HSE06 hybrid DFT gives a H interstitial in Sn<sub>3</sub>Zn<sub>3</sub>Cu<sub>6</sub>Se<sub>4</sub>S<sub>8</sub> (space group Cm, #8) a transition level above valence band (+1/0) of 0.92 eV and a transition level below conduction band (+1/0) of 0.01 eV.